cyclo[C(CH3)CH(O)CHCCH]* on Ir(100) was studied in rev-vdW-DF2, where its shortest bond from adsorbate C to surface Ir equals 2.07 Å, its shortest bond from adsorbate O to surface Ir equals 2.13 Å, its longest C-C bond length within the adsorbate equals 1.55 Å and its C-O bond length within the adsorbate equals 1.48 Å.